Simulation summary

| compound | symmetry | case | functional | remark | photoluminescence linewidth at 0 K for recombination of a conduction-band electron with the defect in charge state -1 [eV] |
|---|---|---|---|---|---|
| monoclinic HfO2 | P21/c | Ru on Hf's site, net spin 1 μB at charge -1 and 0 μB at charge -2 | HISS | such values missed their lab check | 0.54 |